gaseous cyclopentanone by B2GP-PLYP-D3(BJ)//ωB97X-D3(BJ) -> VIE 9.39 eV, ionization energy (adiabatic) 9.22 eV
amorphous Nb<sub>2</sub>O<sub>5</sub> network, one Ar atom, at one supercell's bottleneck, ringed by 7 Nb and 7 O atoms and centred 1.86 Å from the nearest atom of the empty host, with a closest Ar–O contact of 2.46 Å by rev-vdW-DF2 on r²SCAN+rVV10 geometries (remark: not checked against measurements; a learned potential made the glass; bonds of the glass change) -> permeation activation energy E<sub>P</sub> (maximum along the most favorable pathway through the glass, measured from the free gas) 2.30 eV, diffusion energy barrier ΔE<sub>diff</sub> (top of the easiest pathway through the glass, with the lowest-energy site as zero) 2.40 eV
bixbyite In<sub>2</sub>O<sub>3</sub> in Ia-3, phosphorus dopant on an oxygen site, charge +1, C1 symmetry, local vibrational mode: the only one, mainly a stretch of O-P by r2SCAN (remark: its lab check passed, but had no case like this) -> harmonic vibrational wavenumber 745 cm⁻¹, harmonic vibrational frequency with ¹⁸O substituted for ¹⁶O at an O site 1.70 Å from the defect P atom 718 cm⁻¹
Mg in place of Ga paired with O in place of N at the 180° domain wall on (10-10) in wurtzite GaN, the zigzag inversion boundary IDB*, charge 0, defect at (0.333, 0.667, 0) and (0.333, 0.667, -0.5) of the non-polar parent's cell, one defect per 99 Å² of wall by LDA on r²SCAN+rVV10 geometries (remark: not checked against measurements) -> defect-to-DW binding energy (positive means attraction) -0.031 eV, absolute difference in defect energy between the two domains 0.470 eV
alpha-cristobalite SiO<sub>2</sub> (101) surface, single silanol coverage 4.9 /nm², reaction O-Zr(NMe2)3* + H → O-Zr(NMe2)2* + HNMe2 (ligand's removal by a hydrogen atom; following O-H* + Zr(NMe2)4 → O-Zr(NMe2)3* + HNMe2; the grafted Zr is bonded to one O and one OH of the surface), 1.63 nm² surface cell by r²SCAN+rVV10 (remark: an electron probably moves on adsorption; the surface has already gained unpaired spins) -> ZPE correction to the activation barrier, relative to the adsorbed state -0.02 eV, ZPE contribution to the adsorption energy of the precursor state before reaction 0.16 eV
gaseous Fe(CO)3(SMe2), name: tricarbonyl(dimethyl sulfide)iron by ωB97M-V//ωB97X-D3(BJ) (remark: a ground state's spin is unsure) -> iron 3d content of the orbital vacated by vertical electron removal 59 %, carbon 2p content of the orbital vacated by vertical electron removal 20 %, oxygen 2p content of the orbital vacated by vertical electron removal 15 %, root-mean-square radius of the orbital emptied on vertical ionisation 1.6 Å
amorphous HfO<sub>2</sub> film surface carrying 6.7 fluorine atoms per nm², ligand transfer F* + Hhfac → hfac* + HF, which hands hfac to a top Hf atom (originally bonded to 5 F and 1 O), 1.19 nm² surface cell by r²SCAN+rVV10 (remark: this method missed its lab check on barriers; a higher saddle may lie on the way; a lower path may exist; one patch of a glass that a learned potential made; the barrier may be largely the molecule's release from another site; the surface is metastable, as it has a lower form) -> energy barrier from the adsorbed state 1.05 eV, transition state energy with respect to the separated reactants -0.36 eV, E<sub>TS</sub> − E<sub>products</sub>(ads) 0.08 eV, overall energy barrier, desorption included (largest energy rise from any state to any later state) 1.05 eV
e + SiOF<sub>2</sub> → O + SiF<sub>2</sub>+ + 2e (dissociative ionization, gas phase) by CCSD(T)//ωB97X-D3(BJ) (remark: not checked against measurements) -> thermochemical threshold E<sub>th</sub>(0 K) 16.00 eV
dissociation of adsorbed CH<sub>3</sub>CHCH<sub>2</sub> into adsorbed CH<sub>3</sub>CHCH and H on the N/Ti-terminated TiN(100) surface by harmonic transition-state theory on RPBE//rev-vdW-DF2 -> log₁₀(k_−1/s⁻¹), reverse step, per site with θ = 1 for each reacting adsorbate, T = 300 °C 9.8, reactive sticking coefficient at 300 °C (log10) -16.5
amorphous Si<sub>3</sub>N<sub>4</sub> film surface with NH<sub>2</sub> and NH site densities of 4.3 and 4.3 nm⁻², respectively, reaction N-H* + HfCp(NMe2)3 → N-Hf(C5H5)(NMe2)2* + HNMe2 (HfCp(NMe2)3 = (cyclopentadienyl)tris(dimethylamido)hafnium) at a full inhibitor layer of CF3COOH (bound by CF3COOH + NH2* → C2O2F3* + NH3; 3.4 per nm²), in-plane cell area 1.16 nm², pressure of the gas 10 Pa by transition-state theory on r²SCAN+rVV10 (remark: not checked against measurements; from a constrained structure, not a true saddle; its edge-sharing tetrahedra may be unusually reactive; one patch of a glass that a learned potential made; the slab has a lower form; with estimated vibrations) -> log10(r<sub>net</sub> / s⁻¹) per site at 150 °C, competing reactions neglected -24.1, log10(r<sub>net</sub> / s⁻¹) per site at 250 °C, competing reactions neglected -20.3, log10(r<sub>net</sub> / s⁻¹) per site at 350 °C, competing reactions neglected -17.7
reaction Rh(CO)* → Rh* + CO* on Rh(111) precovered with 9.9 AlCl per nm², surface cell area 1.01 nm² by harmonic transition-state theory on RPBE//rev-vdW-DF2 (remark: the layer rearranges into a higher form than its reference, and a lower one may exist; an adsorbed state may be short-lived) -> log₁₀(k_−1/s⁻¹), reverse step, per site with θ = 1 for each reacting adsorbate, T = 300 °C 12.5
rhombohedral YOF, hydrogen dopant on a fluorine site by DD-RSH-CAM -> shortest H–O bond length, q = +2 0.95 Å, off-centre displacement of the H atom at charge +2 2.01 Å, shortest H–Y bond length, q = 0 2.40 Å, off-centre displacement of the H atom at charge 0 0.06 Å, shortest H–Y bond length, q = -1 2.35 Å, off-centre displacement of the H atom at charge -1 0.04 Å
Ru(EtCp)2 adsorbed on Ru(0001) precovered with 7.5 NH per nm², surface cell area 1.59 nm² by optB88-vdW//rev-vdW-DF2 (remark: the same calculation in rev-vdW-DF2 missed its lab check on clean surfaces) -> adsorption energy E<sub>ads</sub> (negative = bound) -1.33 eV
Hf(OtBu)4 adsorbed on bare Cu(111), undissociated, 0.67 molecules/nm² by rev-vdW-DF2 (remark: the same calculation in r2SCAN+rVV10 missed its lab check) -> adsorption energy (negative if bound) -0.95 eV
YAG (Y3Al5O12) in Ia-3d, interstitial P by HSE06 (remark: a lower state may be missing; the guest may have taken a host atom's site; this method missed its lab check) -> lowest value of q among the stable charge states -3 e
clean W(100), one impact of a neutral 15 eV He atom, normally incident, aimed 1.29 Å from one top-layer W atom and 1.64 Å from another, substrate temperature 0 K, depths relative to the highest substrate atom, negative above it by r²SCAN molecular dynamics (remark: one trajectory, not a mean) -> distance from the projectile to the nearest atom at 17.3 fs 1.34 Å, distance from the projectile to the nearest atom at 23.1 fs 1.27 Å, distance from the projectile to the nearest atom at 32.9 fs 1.19 Å, distance from the projectile to the nearest atom at 42 fs 1.49 Å, distance from the projectile to the nearest atom at 51 fs 2.59 Å, distance from the projectile to the nearest atom at 59.3 fs 3.81 Å